Computed values

| Compound | Space group | System | lab value | Theory | Remark | Result |
|---|---|---|---|---|---|---|
| rutile GeO2 | P4_2/mnm | (100) face, 4.5 Å film | bulk GeO2 (rutile, P42/mnm): band gap = 4.6 eV | LDA | - | calculated energy gap 2.34 eV |
| L12 Fe3Pt | Pm-3m | (111) face, 6.5 Å film | - | PBE | - | magnetic moment per atom 2.27 μ_B/atom |
| CrSbS3 | P3m1 | two-dimensional structure, 2 layers | - | LDA | - | near-Fermi-level density of states (DOS, window half-width ≈ 0.2 eV) 0.462 states/eV per atom; spin polarization around the Fermi energy 87.13 %; maximum local spin moment 2.884 Bohr magnetons |
| chalcopyrite LiInTe2 | I-42d | - | band gap = 1.46 eV (chalcopyrite) | r²SCAN | - | calculated energy gap 1.82 eV |
| intermetallic MoPt | - | (001)-oriented slab, about 10 Å thick ({10-10} on the underlying hexagonal axes), with Ag for the outermost Pt | - | PBE | - | near-Fermi-level density of states (DOS, window half-width ≈ 0.2 eV) 1.056 states/eV per atom |
| Zr3CN2 | Immm | (010) face, 6.9 Å film | - | PBEsol | - | surface energy per unit area 1.66 J m⁻² |
| Ag6AsPO8 | P23 | - | - | MACE-MPA-0 (machine-learned potential) | - | ΔE_f -0.98 eV/atom |
| intermetallic NbMn | R-3m | (10-10) face, 6.0 Å film | - | PBE | doubtful | near-Fermi-level density of states (DOS, window half-width ≈ 0.2 eV) 1.249 states/eV per atom |